DFT results

crystal  symmetry  system  theory  remark  result
SnMgO₂  P2₁/m, monoclinic  -1.5% biaxial strain in the (001) plane  DFT-PBEsol  doubtful  hole conductivity effective mass (directional harmonic mean) 1.173 mₑ
WMo  Cmmm, orthorhombic  -  DFT (LDA)  without LO-TO splitting  highest Γ-point phonon frequency 254 cm-1
Co₂PdNiGe₄  Pm, monoclinic  -  DFT-PBEsol  -  mass density 8.757 g/cm^3; mean nearest-neighbour distance 2.346 Å; unit-cell parameter a 5.328 Å; lattice constant b 3.404 Å; lattice constant c 5.997 Å; lattice angle β of the conventional cell 90.49 deg
LiAs  P4/mmm  -  DFT-PBE  -  electronic density of states near the Fermi level (within about 0.2 eV) 0.255 states/eV per atom; unscreened plasma energy averaged over polarisation directions 9.189 eV; ab-plane unscreened plasma frequency 10.80 eV; free-carrier plasma energy in the c direction 4.468 eV; ⟨ρλ⟩ (orientational average) 8.668 10⁻¹⁶ Ω m²; product of resistivity and electron mean free path in the ab plane 6.616 10⁻¹⁶ Ω m²